Computed values

the gas-phase reaction Si(CH3)3(OCH3) + Si(OCH3)(OSiH3)3 → Si(CH3)3(OSi(OSiH3)3) + CH3OCH3 (second reactant: a molecular model of a methoxy group; surface modeled: silica) was studied in PBE0-D3(BJ)//ωB97X-D3(BJ) (remark: not checked against measurements), where its activation enthalpy at 298 K relative to the separated reactants on the singlet surface equals 300.6 kJ/mol. The reaction MoCp2H2 → MoH2(C5H5)* + C5H5* (MoCp2H2 = bis(cyclopentadienyl)dihydridomolybdenum) at a full inhibitor layer of butanethiol (bound by BuSH → C4H9S* + ½ H2; 5.6 per nm²) on clean (100)-oriented TiN surface (1.78 nm² cell, gas at 10 Pa) was studied in transition-state theory on rev-vdW-DF2//r²SCAN+rVV10 (remark: not checked against measurements; from a constrained structure, not a true saddle; the inhibitors move aside, over an unknown barrier; the reference layer relaxed to a lower form; with estimated vibrations), where its common logarithm of the forward reaction rate coefficient (per second, from the adsorbed state) at 250 °C equals -64.6. SiI2 adsorbate on CoSi2(111), Si-terminated was studied in RPBE//rev-vdW-DF2 (remark: the same calculation in rev-vdW-DF2 missed its lab check on binding energies), where its harmonic free energy of adsorption at 10 Pa and 200 °C equals -0.23 eV, its harmonic free energy of adsorption at 10 Pa and 300 °C equals 0.05 eV and its harmonic free energy of adsorption at 10 Pa and 400 °C equals 0.32 eV. Within transition-state theory on r²SCAN+rVV10, the reaction [C6H17N2Si]* + Hf(NMe2)4 → NMe2* + [C6H17N2Si]Hf(NMe2)3* (Hf(NMe2)4 = tetrakis(dimethylamido)hafnium) at a full inhibitor layer of bis(dimethylamino)dimethylsilane (bound by SiMe2(NMe2)2 → SiC6H17N2* + ½ H2; 2.0 per nm²) on bare Mo(110) (1.54 nm² cell, gas at 10 Pa) (remark: not checked against measurements; from a constrained structure, not a true saddle; with estimated vibrations) is found to have a log10 of the pre-exponential factor for the reaction from the adsorbed state in s⁻¹ at 250 °C of 9.1 and a common logarithm of the forward reaction rate coefficient (per second, from the adsorbed state) at 250 °C of -19.9. A defect pair of substitutional O on the N site and a Ga-site vacancy (O_{N}–V_{Ga}) in wurtzite GaN (charge -1, spin 1/2, about C1 symmetry, nucleus: Ga with 4 N at 1.92 to 1.95 Å, 1.92 Å from the atom with the most spin) was studied in r²SCAN on HSE06 geometries, where its e²qQ/h for ⁶⁹Ga equals 10.6 MHz and its local spin population from Voronoi analysis equals -0.006 electrons. Within PBEsol (partly with r²SCAN force constants) + T-matrix and Boltzmann transport, Sr on Al's site in α-Al2O3 in R-3c (charge -1, Sr relaxed off the site, no free-carrier scattering, 1e20 defects/cm³) (remark: the same calculation in r2SCAN missed its lab check on dopants that give free carriers; the defect's scattering is probably a little low) is found to have an average inverse phonon lifetime due to defects at 2 THz of 1.6 ns⁻¹, an average inverse phonon lifetime due to defects at 3 THz of 27 ns⁻¹, an average inverse phonon lifetime due to defects at 4 THz of 160 ns⁻¹, an average inverse phonon lifetime due to defects at 6 THz of 130 ns⁻¹, an average inverse phonon lifetime due to defects at 8 THz of 140 ns⁻¹ and an average inverse phonon lifetime due to defects at 12 THz of 210 ns⁻¹. Within HSE06 hybrid DFT, substitutional Ru on the Al site (Ru_{Al}) in B3 AlAs (charge +1) is found to have an isotropic on-site force constant of Ru of 16.3 eV/Å². ferroelectric t-PbTiO3(001) (P4mm) between (001)-oriented vanadium plates with no voltage across them (17 cation planes thick, ending in TiO2, bcc V strained to fit the film, abrupt single-domain model) was studied in PBEsol on r²SCAN+rVV10 geometries (remark: the same calculation in r2SCAN+rVV10 missed its lab check; the electrode is strained by up to 7.9%; sensitive to the k-mesh; carriers spilled into the film in r2SCAN+rVV10, so barriers and fields reflect a pinned band edge, not the interface; includes any change in the interface's bonding), where its ferroelectric modulation of the electron barrier height (polarisation away from minus towards the electrode) equals 0.30 eV. A (101)-oriented surface of RhSi in #62 (outer planes as cut: Rh2/Rh2/Si/Si at depths of 0.0/1.7/1.9/2.4 Å, axes: 5.6 × 3.1 × 6.4 Å) was studied in r²SCAN+rVV10//rev-vdW-DF2 (remark: not checked against measurements), where its work function φ equals 4.3 eV. Within r²SCAN on r²SCAN+rVV10 geometries, a free-standing (001) film of 2 cation layers cut from monoclinic (P21/c) ZrO2 (with 2 H2O taken up on each face per 27 Å² cell) (remark: not checked against measurements; sensitive to the arrangement of H) is found to have a vacuum-level difference ΔE_vac between the two sides (absolute value) of 0.00 eV. the gas-phase reaction TaH3Cp2 → TaH2Cp2 + H was studied in a collision-limit estimate on ωB97M(2)//PBE0-D3(BJ) with Lindemann falloff (remark: not checked against measurements), where its log10(k_max / s⁻¹) at 300 °C in 100 Pa N2, with k_max an upper bound on the rate constant equals -7.8. Within scalar-relativistic r²SCAN, the isolated neutral Na–Re diatomic system (lowest electronic state found, the interaction energy over the bare nuclei's repulsion) (remark: not checked against measurements) is found to have a screening function Φ(R = 0.25 Å) of 0.166, a screening function Φ(R = 0.3 Å) of 0.127, a screening function Φ(R = 0.35 Å) of 0.0983, a screening function Φ(R = 0.4 Å) of 0.0780, a screening function Φ(R = 0.45 Å) of 0.0628 and a screening function Φ(R = 0.5 Å) of 0.0507. Within ωB97M-V//ωB97X-D3(BJ), the gas-phase dissociation CH2FCH=CH2⁻ (in loosely held pieces) → allyl⁻ + F (parent molecule: 3-fluoropropene, allyl: allyl radical) (remark: not checked against measurements; the ion is at best metastable) is found to have a 0 K dissociation energy of 3.44 eV. Within RPBE on rescaled r²SCAN geometries, a free-standing 1.09 nm thick (112) film of TaP in I41md (10 atomic layers, unlike faces with the top one Ta-terminated, 300 K, current along [1-10]) (remark: not checked against measurements; functionals differ widely on its moments) is found to have a width-normalized ballistic conductance of 3.42 G₀/nm, a ballistic conductance per unit cross-sectional area of 0.242 ×10¹⁵ S/m², an area-normalized ballistic conductance relative to bulk of 4.53, a ratio of electrical conductivity to that of the bulk for a common constant relaxation time of 1.75 and a G↑/(G↑ + G↓) in the ballistic limit (↑ = majority spin) of 48 %. Within CCSD(T)//ωB97X-D3(BJ), dissociative electron attachment to gas-phase SiCl(OH)2 forming OH⁻ and SiCl(OH) (remark: not checked against measurements) is found to have a thermochemical threshold E_th(0 K) of 1.65 eV. Within r2SCAN meta-GGA, a Ga atom (with a share of the trapped electrons; neighbours O at 1.91, 1.91 and 1.92 Å; nearest metal Ga at 2.48 Å; 2.0 Å from the defect) at an O vacancy holding one H (charge -1; as H on metal; the missing O was bonded to 3 Ga; nearest metals Ga at 1.3 Å, Ga at 2.0 Å, Ga at 2.4 Å, Ga at 3.0 Å and Ga at 3.5 Å) in amorphous Ga-Zn oxide (Ga:Zn = 5:1) (remark: a learned potential made the glass; metals trap two of the electrons, and in HSE06 such forms are almost never as stable as charge +1) is found to have a Δn_s in the atomic sphere relative to the same atom without the defect of 0.13. chlorine substituting for oxygen in amorphous indium zinc oxide with In:Zn = 2:1 (at an O site originally bonded to In at 2.11 Å, In at 2.14 Å, In at 2.16 Å, Zn at 2.39 Å, Fermi level at the conduction band minimum, against ½Cl2 and ½O2) was studied in DD-PBE0 (remark: a learned potential made the glass; not checked against measurements; one site in one model; includes a lasting rearrangement of the glass), where its E_form, charge state -1 equals 2.32 eV. Within r²SCAN+rVV10, a free-standing (010) film of 8 cation layers cut from monoclinic (P21/c) HfO2 (bare) (remark: not checked against measurements; the k-mesh can miss a band edge) is found to have an average ionization potential of the two surfaces of 8.29 eV, an average electron affinity (EA) of the top and bottom surfaces of 3.98 eV and a calculated E_gap (counting any surface states) of 4.3 eV. Within rev-vdW-DF2, AlH(CH3)2F on the γ-TiAl(110) surface terminated by Al (remark: some starts fell apart, so it may be short-lived) is found to have a minimum bond length from adsorbed-species fluorine to surface aluminum of 1.85 Å, a minimum bond length from adsorbed-species hydrogen to surface aluminum of 1.74 Å, an Al-C bond length of the adsorbed species of 1.96 Å, an Al-F bond length of the adsorbed species of 1.83 Å and an Al-H bond length of the adsorbed species of 1.72 Å. Within r²SCAN+rVV10, the band of the Hf-N stretch of N bonded to two C and Hf (mixed with the torsion of CH3 bonded to C; the 3rd highest in wavenumber of 3 such; 2 modes per cell) at the reacting site after the step O-H* + Hf(NEtMe)4 → O-Hf(NEtMe)3* + HNEtMe on α-cristobalite SiO2(101) with 4.9 single silanols per nm² (1.6 nm² cell) (remark: the product may have lower forms; less sure, as it couples to atoms that were held) is found to have a portion of the band attributable to the stated motion of 29 %. An In atom (bonded to 6 O at 2.10 to 2.34 Å) in a-InGaZnO (In:Ga:Zn = 1:3:2) (defect-free, quenched sample 3) was studied in r²SCAN with semicore states (remark: such values missed their lab check, which had only other elements; a learned potential made the glass), where its ¹¹⁵In quadrupole coupling C_Q (eQV_zz/h) equals 302 MHz. A Ga atom (bonded to 4 O; 2.91 Å from the defect) at interstitial H (charge -1; as a hydroxyl; nearest metals Ga at 2.4 Å, Zn at 2.6 Å, Zn at 2.6 Å, In at 2.8 Å and Ga at 2.9 Å) in amorphous In-Ga-Zn oxide (In:Ga:Zn = 2:2:1) was studied in HSE06 on r²SCAN geometries (remark: such values missed their lab check; a learned potential made the glass; it may ionize in a larger cell; metals trap two of the electrons, and in HSE06 such forms are almost never as stable as charge +1), where its gallium-71 quadrupolar coupling C_Q equals 3.3 MHz. Hf-doped 180° (100) domain wall (Hf on the Zr site) in the polar orthorhombic Pca2_1 phase of Hf0.5Zr0.5O2 (with the tetragonal pattern kept and the polar layers in register, cations ordered in planes that alternate along c, charge 0, defect at (0.5, 0, 0.5) of the non-polar parent's cell, one defect per 51 Å² of wall) was studied in LDA on r²SCAN+rVV10 geometries (remark: not checked against measurements; the fixed cell favours places midway through a step), where its binding energy between defect and domain wall, E_b > 0 for attraction equals 0.003 eV. PH adsorbed on Al/Rh-terminated RhAl(110) was studied in rev-vdW-DF2, where its minimum bond length from adsorbed-species phosphorus to surface rhodium equals 2.39 Å, its minimum bond length from adsorbed-species phosphorus to surface aluminum equals 2.55 Å and its P-H bond length of the adsorbed species equals 1.49 Å. the reaction dmbd* + O* → CH3C(CH)C(CH2)CH3* + OH* on Ru(10-11) (dmbd: 2,3-dimethylbutadiene) was studied in r²SCAN+rVV10//rev-vdW-DF2 (remark: not checked against measurements), where its reaction energy for separately adsorbed reactants and products equals 0.05 eV. Within r²SCAN-D4//ωB97X-D3(BJ), gaseous WH6 (name: tungsten hexahydride) (remark: not checked against measurements) is found to have a vertical IE of 10.72 eV, an adiabatic ionization energy (rearranged cation) of 8.70 eV, a vertical electron affinity (VEA) of 0.94 eV, an adiabatic electron affinity EA_ad of 1.40 eV and a VDE of the anion of 2.56 eV. Within r²SCAN-D4/SMD//B3LYP-D4, the aqueous cleavage of the Si-O bond of SiH(OH)2-OSiH3 (a cluster model of hydrogen silsesquioxane) by HF2⁻ (3 further explicit waters, etchant at 1 mol/L, associative path) (remark: this method missed its lab check; the change with temperature is unreliable) is found to have a log10 of the Eyring rate constant per bond (s⁻¹) at 80 °C and 1 M etchant of 6.8. Within r²SCAN+rVV10, the reaction HfCl4 → HfCl3* + Cl* at a full inhibitor layer of (dimethylamino)trimethylsilane (bound by SiMe3(NMe2) + H* → SiC3H9* + C2H7N; 2.8 per nm²) on Cu2O(100) with 5.6 bridging OH/nm² (model of native copper oxide) (1.43 nm² cell) is found to have a transition-state Hf–O distance (reacting atoms) of 2.87 Å, a transition-state Cl–Cu distance (reacting atoms) of 3.68 Å, a transition-state Hf–Cl distance (reacting atoms) of 2.40 Å and a transition-state O–Cu distance (reacting atoms) of 1.92 Å. Within harmonic transition-state theory on RPBE//rev-vdW-DF2, the reaction cyclo[CH(SiCl2)CHCHCHCH]* → (Cp)* + SiCl2* on Ni/Si-terminated NiSi(111) (remark: the barrier may be too low, as DFT didn't follow the whole path) is found to have a log10(k_f/s⁻¹) at 200 °C of 8.4, a log10(k_f/s⁻¹) at 300 °C of 9.2, a log10(k_f/s⁻¹) at 400 °C of 9.8 and a log10 k_b (s⁻¹ per site, unit coverages) at 300 °C of 4.3. Within r2SCAN meta-GGA, a free-standing 0.33 nm thick (100) film of TiSi in #62 (4 atomic layers, both faces Ti-terminated and cut 0.86 Å above the next Si layer, 300 K, current along [001]) (remark: not checked against measurements; very sensitive to the Fermi level) is found to have a ballistic conductance per unit width at E − E_F = -0.2 eV of 3.14 G₀/nm, a ballistic conductance per unit width at E − E_F = -0.1 eV of 1.62 G₀/nm, a ballistic conductance per unit width at E − E_F = +0.1 eV of 1.07 G₀/nm and a ballistic conductance per unit width at E − E_F = +0.2 eV of 1.83 G₀/nm. the aqueous cleavage of the Si-O bond of Si(OH)2F-OSi(OH)3 (a cluster model of SiO2) by water (3 further explicit waters, in pure water, an alternative to the lowest path found, associative path) was studied in ωB97M-V/C-PCM//B3LYP-D4 (remark: this method missed its lab check), where its Gibbs free energy of activation ΔG‡ at 25 °C for the greatest climb from the reactants or any previously reached minimum equals 57.1 kJ/mol. Within TASK, an interstitial C atom close to the interface between SiO2 and 4H-SiC(11-20) (4.7 Å into the amorphous SiO2 from interface 1, bonded to 2 O + 1 Si at charge +2, bonded to 1 O + 2 Si at charge -2) (remark: one site in one model; shallow levels aren't counted; includes a wider rearrangement of the stack) is found to have a most stable defect charge state at the valence-band edge of 4H-SiC of 2 e and a stable charge state at the CBM of 4H-SiC of 0.00 e.